According to HISS, W on Ga's site with added H near the interface of amorphous SiO2 on amorphous InGaZnO4 (model 2) (1.8 Å into the amorphous InGaZnO4 from interface 1) (remark: one site in one model; includes a wider rearrangement of the stack; an unsure charge correction; the passivant doesn't stay bonded at the defect; not checked against measurements) has a passivation reaction energy (negative if exothermic) exchanging atoms with H2 molecules (Fermi level at mid-gap of amorphous InGaZnO4) of -1.62 eV.
According to HSE06, an N vacancy with added H near the interface of SiO2 on the polar faces of GaN (3.9 Å into the GaN from interface 1, the Ga face, (0001), of GaN against SiO2) (remark: one site in one model; the passivant doesn't stay bonded at the defect; not checked against measurements) has a passivation reaction energy (negative if exothermic) exchanging atoms with H2 molecules (Fermi level at mid-gap of GaN) of 0.09 eV.
At the r²SCAN level, an O vacancy with added H near the interface of monoclinic HfO2(001) on amorphous SiO2 (0.5 Å into the monoclinic HfO2 from interface 2) (remark: one site in one model; includes a wider rearrangement of the stack; not checked against measurements) shows a passivation reaction energy (negative if exothermic) exchanging atoms with H2 molecules (Fermi level at mid-gap of monoclinic HfO2) of -1.01 eV.